First-principles data

optB88-vdW//rev-vdW-DF2 run on reaction Ir(hfac)(CO)2(g) + 1/2 N2H4(g) → Ir(s) + 2 CF3CHO(g) + HCN(g) + 2 CO(g), hfac: hexafluoroacetylacetonate (remark: this method missed its lab check, putting depositions too far uphill) finished: electronic energy change of the reaction, ΔE = 3.16 eV, reaction Gibbs energy at 200 °C with all gaseous species at partial pressures of 1 bar = -0.03 eV, reaction Gibbs energy at 300 °C with all gaseous species at partial pressures of 1 bar = -0.62 eV, reaction Gibbs energy at 400 °C with all gaseous species at partial pressures of 1 bar = -1.21 eV
RPBE//rev-vdW-DF2 run on conversion of Co(CO)₄(g) + 2 SiH₃Cl(g) into CoSi(s) + SiCl₂(g) + 4 CO(g) + 3 H₂(g) (remark: this method missed its lab check, putting depositions too far uphill) finished: electronic energy change of the reaction, ΔE = 2.37 eV, reaction Gibbs energy at 200 °C with all gaseous species at partial pressures of 1 bar = -0.90 eV, reaction Gibbs energy at 300 °C with all gaseous species at partial pressures of 1 bar = -1.51 eV, reaction Gibbs energy at 400 °C with all gaseous species at partial pressures of 1 bar = -2.12 eV
rev-vdW-DF2 run on the reaction Cu(P(CH3)3)Cp(g) + Al(CH3)3(g) → Cu(s) + Al(CH3)2Cp(g) + P(CH3)3(g) + 1/2 C2H4(g) + 1/2 H2(g) (remark: this method missed its lab check, putting depositions too far uphill) finished: electronic energy change of the reaction, ΔE = -0.14 eV, reaction Gibbs energy at 200 °C with all gaseous species at partial pressures of 1 bar = -0.73 eV, reaction Gibbs energy at 300 °C with all gaseous species at partial pressures of 1 bar = -0.83 eV, reaction Gibbs energy at 400 °C with all gaseous species at partial pressures of 1 bar = -0.92 eV
r2SCAN+rVV10//rev-vdW-DF2 run on the reaction 3/4 Co(s) + H2O2(g) → 1/4 Co3O4(s) + H2O(g) (remark: not checked against measurements) finished: electronic energy change of the reaction, ΔE = -3.66 eV, reaction Gibbs energy at 200 °C with all gaseous species at partial pressures of 1 bar = -3.52 eV, reaction Gibbs energy at 300 °C with all gaseous species at partial pressures of 1 bar = -3.49 eV, reaction Gibbs energy at 400 °C with all gaseous species at partial pressures of 1 bar = -3.46 eV
RPBE//rev-vdW-DF2 run on reaction Co(acac)2(g) + 8 O2(g) → Co(s) + 10 CO2(g) + 7 H2(g), acac: acetylacetonate (remark: this method missed its lab check, putting depositions too far uphill) finished: electronic energy change of the reaction, ΔE = -30.64 eV, reaction Gibbs energy at 200 °C with all gaseous species at partial pressures of 1 bar = -36.33 eV, reaction Gibbs energy at 300 °C with all gaseous species at partial pressures of 1 bar = -37.27 eV, reaction Gibbs energy at 400 °C with all gaseous species at partial pressures of 1 bar = -38.23 eV
rev-vdW-DF2 run on reaction Ni(iPr-amd)2(g) + AlI3(g) + 1/2 H2(g) → NiAl(s) + 2 CH3CH(CH3)NC(CH3)NC(CH3)CH3(g) + 3 HI(g), iPr-amd: N,N'-diisopropylacetamidinate (remark: this method missed its lab check, putting depositions too far uphill) finished: electronic energy change of the reaction, ΔE = 2.19 eV, reaction Gibbs energy at 200 °C with all gaseous species at partial pressures of 1 bar = -0.22 eV, reaction Gibbs energy at 300 °C with all gaseous species at partial pressures of 1 bar = -0.65 eV, reaction Gibbs energy at 400 °C with all gaseous species at partial pressures of 1 bar = -1.06 eV
RPBE//rev-vdW-DF2 run on reaction 19/16 Mo5Si3(s) + MoCl5(g) → 37/16 Mo3Si(s) + 5/4 SiCl4(g) (remark: this method missed its lab check, putting depositions too far uphill) finished: electronic energy change of the reaction, ΔE = -2.17 eV, reaction Gibbs energy at 200 °C with all gaseous species at partial pressures of 1 bar = -2.16 eV, reaction Gibbs energy at 300 °C with all gaseous species at partial pressures of 1 bar = -2.16 eV, reaction Gibbs energy at 400 °C with all gaseous species at partial pressures of 1 bar = -2.16 eV
rev-vdW-DF2 run on the reaction 6 [AlH(CH3)2]2(g) + 1/2 [ScCl3]2(g) → Al3Sc(s) + 6 Al(CH3)3(g) + 3 Al(CH3)2Cl(g) + 6 H2(g) (remark: this method missed its lab check, putting depositions too far uphill) finished: electronic energy change of the reaction, ΔE = 3.68 eV, reaction Gibbs energy at 200 °C with all gaseous species at partial pressures of 1 bar = -2.46 eV, reaction Gibbs energy at 300 °C with all gaseous species at partial pressures of 1 bar = -3.64 eV, reaction Gibbs energy at 400 °C with all gaseous species at partial pressures of 1 bar = -4.81 eV
rev-vdW-DF2 run on reaction W((CH3)3CN)2(N(CH3)2)2(g) + 12 HCHO(g) → W(s) + 6 C2H2(g) + 12 CO(g) + 21 H2(g) + 2 N2(g) (remark: this method missed its lab check, putting depositions too far uphill) finished: electronic energy change of the reaction, ΔE = 25.26 eV, reaction Gibbs energy at 200 °C with all gaseous species at partial pressures of 1 bar = 2.78 eV, reaction Gibbs energy at 300 °C with all gaseous species at partial pressures of 1 bar = -0.94 eV, reaction Gibbs energy at 400 °C with all gaseous species at partial pressures of 1 bar = -4.71 eV
r2SCAN+rVV10//rev-vdW-DF2 run on reaction MoOCl4(g) + 3 SiH4(g) → MoSi2(s) + SiCl4(g) + 5 H2(g) + H2O(g) (remark: this method missed its lab check, putting depositions too far uphill) finished: electronic energy change of the reaction, ΔE = -4.48 eV, reaction Gibbs energy at 200 °C with all gaseous species at partial pressures of 1 bar = -5.84 eV, reaction Gibbs energy at 300 °C with all gaseous species at partial pressures of 1 bar = -6.12 eV, reaction Gibbs energy at 400 °C with all gaseous species at partial pressures of 1 bar = -6.41 eV
optB88-vdW//rev-vdW-DF2 run on the reaction Ru(acac)3(g) + 15/2 O2(g) → Ru(s) + 6 CO2(g) + 9 CO(g) + 21/2 H2(g), acac: acetylacetonate (remark: this method missed its lab check, putting depositions too far uphill) finished: electronic energy change of the reaction, ΔE = -17.28 eV, reaction Gibbs energy at 200 °C with all gaseous species at partial pressures of 1 bar = -30.82 eV, reaction Gibbs energy at 300 °C with all gaseous species at partial pressures of 1 bar = -33.13 eV, reaction Gibbs energy at 400 °C with all gaseous species at partial pressures of 1 bar = -35.46 eV
RPBE//rev-vdW-DF2 run on reaction Mo(CH2CHCH2)Cp(CO)2(g) + 7 O2(g) → Mo(s) + 6 CO2(g) + 4 CO(g) + 5 H2(g) (remark: this method missed its lab check, putting depositions too far uphill) finished: electronic energy change of the reaction, ΔE = -23.78 eV, reaction Gibbs energy at 200 °C with all gaseous species at partial pressures of 1 bar = -28.99 eV, reaction Gibbs energy at 300 °C with all gaseous species at partial pressures of 1 bar = -29.89 eV, reaction Gibbs energy at 400 °C with all gaseous species at partial pressures of 1 bar = -30.79 eV
RPBE//rev-vdW-DF2 run on reaction 1/14 Mo5Si3(s) + Si2Cl6(g) → 5/14 MoSi2(s) + 3/2 SiCl4(g) (remark: not checked against measurements) finished: electronic energy change of the reaction, ΔE = -0.39 eV, reaction Gibbs energy at 200 °C with all gaseous species at partial pressures of 1 bar = -0.64 eV, reaction Gibbs energy at 300 °C with all gaseous species at partial pressures of 1 bar = -0.69 eV, reaction Gibbs energy at 400 °C with all gaseous species at partial pressures of 1 bar = -0.73 eV
r2SCAN+rVV10//rev-vdW-DF2 run on reaction Co(iPr-dad)2(g) + 2 SiH4(g) → CoSi2(s) + 2 iPr-dad(g) + 4 H2(g), iPr-dad: 1,4-diisopropyl-1,4-diazabutadiene (remark: this method missed its lab check, putting depositions too far uphill) finished: electronic energy change of the reaction, ΔE = -0.68 eV, reaction Gibbs energy at 200 °C with all gaseous species at partial pressures of 1 bar = -2.72 eV, reaction Gibbs energy at 300 °C with all gaseous species at partial pressures of 1 bar = -3.10 eV, reaction Gibbs energy at 400 °C with all gaseous species at partial pressures of 1 bar = -3.50 eV
r2SCAN+rVV10//rev-vdW-DF2 run on the reaction Ni(CH2CHCH2)Cp(g) → Ni(s) + 11/2 C(s) + 5/2 CH4(g) (remark: this method missed its lab check, putting depositions too far uphill) finished: electronic energy change of the reaction, ΔE = -4.53 eV, reaction Gibbs energy at 200 °C with all gaseous species at partial pressures of 1 bar = -5.25 eV, reaction Gibbs energy at 300 °C with all gaseous species at partial pressures of 1 bar = -5.39 eV, reaction Gibbs energy at 400 °C with all gaseous species at partial pressures of 1 bar = -5.52 eV
RPBE//rev-vdW-DF2 run on gas–solid reaction HfI₄(g) + SiCl₄(g) + 4 H₂(g) -> HfSi(s) + 4 HCl(g) + 4 HI(g) (remark: this method missed its lab check, putting depositions too far uphill) finished: electronic energy change of the reaction, ΔE = 6.14 eV, reaction Gibbs energy at 200 °C with all gaseous species at partial pressures of 1 bar = 4.57 eV, reaction Gibbs energy at 300 °C with all gaseous species at partial pressures of 1 bar = 4.26 eV, reaction Gibbs energy at 400 °C with all gaseous species at partial pressures of 1 bar = 3.96 eV